LAK on r2SCAN geometries run on amorphous indium zinc oxide with an atomic In:Zn ratio of 2:1, O atom (bonded to 3 In and 1 Zn; to 2 In and 1 Zn without the defect; 3.04 Å from the defect) at an O vacancy (charge +2; the missing O was bonded to 3 In; nearest metals In at 2.1 Å, In at 2.5 Å, In at 2.8 Å, Zn at 3.0 Å and Zn at 3.3 Å) (remark: such values missed their lab check; a learned potential made the glass; includes a lasting rearrangement of the glass; the sign means little, as η is near 1) finished: ¹⁷O quadrupolar coupling constant C_Q = 1.85 MHz
LAK on r2SCAN geometries run on amorphous Ga-Zn oxide (Ga:Zn = 5:1), O atom (bonded to 3 Ga; 2.96 Å from the defect) at an O vacancy holding two H (charge 0; as two H on metals; the missing O was bonded to 3 Ga; nearest metals Ga at 1.7 Å, Ga at 1.9 Å, Ga at 2.0 Å, Ga at 3.2 Å and Zn at 3.2 Å) (remark: such values missed their lab check; a learned potential made the glass; includes a lasting rearrangement of the glass) finished: ¹⁷O quadrupolar coupling constant C_Q = 5.24 MHz
DFT (r2SCAN) run on amorphous multicomponent oxide with In, Ga and Zn cations in a mole ratio of 2:1:3, O atom (bonded to 2 In and 1 Ga at 1.89 to 2.19 Å), defect-free, melt-quenched sample 6 (remark: such values missed their lab check; a learned potential made the glass) finished: ¹⁷O quadrupolar coupling constant C_Q = 5.47 MHz, asymmetry parameter of the nuclear quadrupole interaction = 0.35
DFT (r2SCAN) run on amorphous In-Ga-Zn oxide (In:Ga:Zn = 1:3:6), O atom (bonded to 1 In, 1 Ga and 2 Zn at 1.94 to 2.20 Å), defect-free, quenched sample 7 (remark: such values missed their lab check; a learned potential made the glass) finished: ¹⁷O quadrupolar coupling constant C_Q = 2.54 MHz, asymmetry parameter of the nuclear quadrupole interaction = 0.83
DFT (r2SCAN) run on amorphous multicomponent oxide with In, Ga and Zn cations in a mole ratio of 1:2:1, O atom (bonded to 1 In, 2 Ga and 1 Zn; 3.89 Å from the defect) at an O vacancy (charge +2; the missing O was bonded to 2 Ga and 2 Zn; nearest metals Ga at 2.1 Å, Zn at 2.2 Å, Zn at 2.5 Å, Ga at 2.6 Å and Ga at 3.4 Å) (remark: such values missed their lab check; a learned potential made the glass) finished: ¹⁷O quadrupolar coupling constant C_Q = -2.32 MHz, asymmetry parameter of the nuclear quadrupole interaction = 0.19
HSE06 on r2SCAN geometries run on amorphous multicomponent oxide with In, Ga and Zn cations in a mole ratio of 3:1:2, O atom (neighbours Zn at 2.04 Å (which has 5 O), In at 2.10 Å (5 O), In at 2.18 Å (5 O), In at 2.28 Å (5 O); 2.36 Å from the defect) at an O vacancy (charge +2; the missing O was bonded to 4 In; nearest metals In at 2.3 Å, In at 2.4 Å, In at 2.5 Å, In at 2.6 Å and Ga at 3.5 Å) (remark: such values missed their lab check; a learned potential made the glass) finished: ¹⁷O quadrupolar coupling constant C_Q = 4.03 MHz, asymmetry parameter of the nuclear quadrupole interaction = 0.50
DFT (r2SCAN) run on amorphous multicomponent oxide with In, Ga and Zn cations in a mole ratio of 3:2:1, O atom (bonded to 2 In and 1 Ga; 2.87 Å from the defect) at interstitial H (charge -1; as H on metal; nearest metals Zn at 1.7 Å, In at 2.0 Å, Ga at 3.0 Å, In at 3.3 Å and Zn at 3.4 Å) (remark: such values missed their lab check; a learned potential made the glass; usually not the lowest form at this charge; includes a lasting rearrangement of the glass) finished: ¹⁷O quadrupolar coupling constant C_Q = 4.96 MHz, asymmetry parameter of the nuclear quadrupole interaction = 0.24
LAK on r2SCAN geometries run on amorphous gallium zinc oxide with an atomic Ga:Zn ratio of 1:2, O atom (bonded to 1 Ga and 2 Zn; 3.53 Å from the defect) at interstitial H (charge -1; as a hydroxyl; nearest metals Ga at 2.4 Å, Zn at 2.5 Å, Zn at 2.5 Å, Zn at 2.7 Å and Zn at 2.7 Å) (remark: such values missed their lab check; a learned potential made the glass; metals trap two of the electrons, and in HSE06 such forms are almost never as stable as charge +1; includes a lasting rearrangement of the glass) finished: ¹⁷O quadrupolar coupling constant C_Q = 3.74 MHz
LAK on r2SCAN geometries run on amorphous In-Zn oxide (In:Zn = 1:2), O atom (bonded to 2 In and 2 Zn; to 2 In and 3 Zn without the defect; 2.95 Å from the defect) at interstitial H (charge +1; as a hydroxyl; nearest metals Zn at 2.2 Å, In at 2.5 Å, In at 2.7 Å, Zn at 2.8 Å and Zn at 2.9 Å) (remark: such values missed their lab check; a learned potential made the glass) finished: ¹⁷O quadrupolar coupling constant C_Q = 2.98 MHz
LAK on r2SCAN geometries run on amorphous indium gallium oxide with an atomic In:Ga ratio of 3:1, O atom (bonded to 2 In and 2 Ga; 3.87 Å from the defect) at interstitial H (charge +1; as a hydroxyl; nearest metals Ga at 2.2 Å, In at 2.6 Å, In at 3.0 Å, Ga at 3.1 Å and In at 3.2 Å) (remark: such values missed their lab check; a learned potential made the glass) finished: ¹⁷O quadrupolar coupling constant C_Q = -2.12 MHz
HSE06 on r2SCAN geometries run on amorphous gallium zinc oxide with an atomic Ga:Zn ratio of 2:1, O atom (bonded to 2 Ga and 1 Zn; to 2 Ga and 2 Zn without the defect; 2.94 Å from the defect) at an O vacancy (charge +2; the missing O was bonded to 3 Ga; nearest metals Ga at 2.5 Å, Ga at 3.3 Å, Zn at 3.3 Å, Zn at 3.4 Å and Ga at 3.5 Å) (remark: such values missed their lab check; a learned potential made the glass; includes a lasting rearrangement of the glass) finished: ¹⁷O quadrupolar coupling constant C_Q = 4.25 MHz
HSE06 on r2SCAN geometries run on amorphous gallium zinc oxide with an atomic Ga:Zn ratio of 1:1, O atom (bonded to 2 Ga and 1 Zn at 1.87 to 1.92 Å), defect-free, melt-quenched sample 7 (remark: such values missed their lab check; a learned potential made the glass) finished: ¹⁷O quadrupolar coupling constant C_Q = 4.81 MHz